* Ti3Sn (Cmcm): r2SCAN meta-GGA theoretical density 6.04 g/cc, energy relative to competing phases -43 meV atom⁻¹, E_coh 4.67 eV per atom, density of states at the Fermi level 0.55 per eV per atom [observed: Ti3Sn (P63/mmc): density 6 g/cm³]
* trigonal CaGe2S2 (P-3m1): DFT (PBEsol) bulk modulus 54 GPa
* TiO2-OI (Pbca): r2SCAN meta-GGA calculated E_g 2.48 eV [observed: band gap 3.0 eV (brookite)]
* K5CuO2(O2) (P212121): r2SCAN+U ΔE_f -1.15 eV per atom
* tetragonal Fe8Co3Pt (I4/mmm): r2SCAN meta-GGA theoretical density 9.46 g/cc, energy relative to competing phases 25 meV atom⁻¹, E_coh 4.93 eV per atom, density of states at the Fermi level 0.23 per eV per atom
* kagome Fe3Sn2(01-12) surface (R-3m): r2SCAN meta-GGA (remark: perhaps lowered by a distortion) surface energy σ 1.12 J m-2
* hexagonal KYHf3CN4 (P6_3mc): r2SCAN meta-GGA average volume per atom 13.8 Å3/atom
* trigonal GeBrCl (P3m1): Meep, on r2SCAN with the gap of HSE06 ER of the wire-grid polarizer (WGP) at 193 nm 24.3 dB, transmittance of the wire-grid polariser at a wavelength of 193 nm 29 %